First-principles data

| compound | space group | system | functional | result |
|---|---|---|---|---|
| GaRhSc | #187 | - | DFT-LDA | electronic density of states near the Fermi level (within about 0.2 eV) 0.681 states/eV per atom; average electron speed at the Fermi level 4.445 10⁵ m/s |
| CuHfSi2 | #129 | - | r2SCAN meta-GGA | electronic density of states near the Fermi level (within about 0.2 eV) 0.374 states/eV per atom |
| titanium trialuminide | #47 | on the lattice of NiAl3 | SCAN | electronic density of states near the Fermi level (within about 0.2 eV) 0.402 states/eV per atom; average electron speed at the Fermi level 4.011 10⁵ m/s |
| AlPt2Sc3 | #71 | -2% biaxial strain in the (001) plane | DFT (PBEsol) | electronic density of states near the Fermi level (within about 0.2 eV) 0.636 states/eV per atom; energy difference ΔE with respect to the unstrained lattice 8.089 meV/atom; half-trace of the in-plane stress tensor (compression negative) -3.714 GPa |
| PtSb2 | Fm-3m | - | BEEF-vdW | electronic density of states near the Fermi level (within about 0.2 eV) 0.358 states/eV per atom |
| Mo4W5 | #12 | - | r2SCAN meta-GGA | electronic density of states near the Fermi level (within about 0.2 eV) 0.457 states/eV per atom |
| VTe2 | P63mc | - | r2SCAN+D3(BJ) | electronic density of states near the Fermi level (within about 0.2 eV) 0.672 states/eV per atom; electron spin polarization in an energy window around EF 74.75 %; largest local magnetic moment (spin contribution) 1.646 μ_B |
| Ti2HfNi | P4/mmm | - | r2SCAN meta-GGA | electronic density of states near the Fermi level (within about 0.2 eV) 0.988 states/eV per atom; average electron speed at the Fermi level 2.539 10⁵ m/s; polarization-averaged intraband plasma energy 3.568 eV; free-carrier plasma energy in the ab plane 3.751 eV; Drude ħω_p (c-axis component) 3.172 eV; orientation-averaged ρλ product 12.14 10⁻¹⁶ Ω m² |